DFT results

Task: estimate the GGA-PBEsol result for monoclinic LaY2Ni4Zn2 in C2/m.
Answer: ΔEf -0.42 eV per atom

Q: What does GGA-PBEsol give for orthorhombic Zr3HfTi2Pd6 in Cmmm?
A: The ΔEf is -0.59 eV per atom.

Q: What does r²SCAN give for orthorhombic In2HfO5 in Cmcm?
A: The ΔEf is -2.51 eV per atom.

Q: What does LDA give for Pt5PdCu6 in P2/m (remark: doubtful: it includes the strain energy of another functional's geometry)?
A: The ΔEf is -0.07 eV per atom.